{"compound": "hexagonal TaNiP (tantalum nickel phosphide)", "space_group": "P6_3/mmc", "method": "PET-OMat-S (machine-learned potential)", "wavenumber of the lowest-lying optical phonon at the Brillouin zone centre (negative if imaginary) [1/cm]": 89.59}
{"compound": "SrZnF5", "space_group": "C2/c", "method": "PET-MAD-S 1.6 (machine-learned potential)", "wavenumber of the lowest-lying optical phonon at the Brillouin zone centre (negative if imaginary) [1/cm]": 42.89}
{"compound": "rhombohedral MgCd2WO6 (magnesium cadmium tungsten oxide)", "space_group": "R3", "system": "under 7.5 GPa", "method": "DFT (PBEsol)", "wavenumber of the lowest-lying optical phonon at the Brillouin zone centre (negative if imaginary) [1/cm]": 25.79, "ε∞ (isotropic average)": 5.584, "directionally averaged long-wavelength refractive index": 2.363, "refractive index difference ne − no": -0.035}
{"compound": "tetragonal LaCu2BiO2Se2", "space_group": "P4mm", "system": "(100) in-plane biaxial strain of +0.5%", "method": "DFT (r2SCAN)", "wavenumber of the lowest-lying optical phonon at the Brillouin zone centre (negative if imaginary) [1/cm]": 39.32}
{"compound": "rhombohedral Bi4Se2S", "space_group": "R-3m", "system": "under 4.5 GPa", "method": "DFT (LDA)", "wavenumber of the lowest-lying optical phonon at the Brillouin zone centre (negative if imaginary) [1/cm]": 40.10}
{"compound": "tetragonal VPt intermetallic", "space_group": "P4/mmm", "system": "(100) in-plane biaxial strain of +3%", "method": "PET-OMat-S (machine-learned potential)", "wavenumber of the lowest-lying optical phonon at the Brillouin zone centre (negative if imaginary) [1/cm]": 135.2}
{"compound": "LiZrRuP", "space_group": "F-43m", "method": "PET-OMAD-S (machine-learned potential)", "wavenumber of the lowest-lying optical phonon at the Brillouin zone centre (negative if imaginary) [1/cm]": 189.8, "mean κ_lat (T = 300 K) [W/(m K)]": 4.630, "direction-averaged lattice contribution to the thermal conductivity at 300 K with every element isotopically pure [W/(m K)]": 4.699}
{"compound": "Sr2AgGa3", "space_group": "P-6m2", "method": "DFT (PBEsol)", "wavenumber of the lowest-lying optical phonon at the Brillouin zone centre (negative if imaginary) [1/cm]": 48.51, "basal-plane ρe-ph at 300 K [micro-ohm cm]": 42.82, "phonon-limited resistivity along the c axis at 300 K [micro-ohm cm]": 53.09, "total EPC strength λ": 0.716, "electron mean free path λ (300 K) [nm]": 3.330}